Calculated properties

P-6m2 TaN(10-10)/R32 Ni3Se2(10-11) interface by r²SCAN+rVV10 -> ideal work of separation 1.18 J/m2, minimum interfacial distance 2.01 Å, work function of TaN minus that of Ni3Se2 0.73 eV